First-principles data

rhombohedral Cd₅Se₃Te₂ in R3m, +1.5% [0001] uniaxial strain, lateral dimensions fixed by bond-order (force field) -> total energy per atom referenced to zero strain 1.626 meV/atom, axial stress under uniaxial loading (tensile positive) 1.100 GPa
MgV2S4 in C2/m by DFT (r2SCAN) (remark: doubtful: a missing or small moment may come from starting with too little spin, or none; without LO-TO splitting) -> highest optical phonon frequency at Γ 449 cm⁻¹
cubic W₃Ta in Pm3̄n by DFT (LDA) (remark: doubtful) -> electronic DOS in a window of about ±0.2 eV centered on the Fermi energy 0.667 states/eV per atom
AlZrZnSn in Pmmm by HSEsol -> calculated bandgap energy 0.00 eV
hexagonal silver aluminum oxide in P6₃/mmc, +1.5% equibiaxial strain in (112̄0) by DFT (PBEsol) -> frequency of the lowest Γ-point optical mode (negative values denote imaginary frequencies) 58.81 cm⁻¹, average high-frequency dielectric constant 6.062, directionally averaged long-wavelength refractive index 2.462
orthorhombic GeSi₄C in Imm2 by DFT (r2SCAN) -> V/N 17.1 Å^3/atom
SnSi2 in I-4m2 by DFT (r2SCAN) -> elastic Debye temperature θ_D 398.9 K
tetragonal Ba₂HfS₄ in I4/mmm, -2.25% equibiaxial strain in (001) by hybrid DFT (HSE06) -> calculated direct gap E_g,dir 1.450 eV